{"formula": "Cu2O", "sg": "Pn-3m", "case": "N on O's site next to a vacancy of O, charge 0, Cs but nearly C2v symmetry", "xc": "PBEsol at r²SCAN's lattice", "mean distance from N to 4 Cu neighbours (for the defect's N) [Å]": 1.804}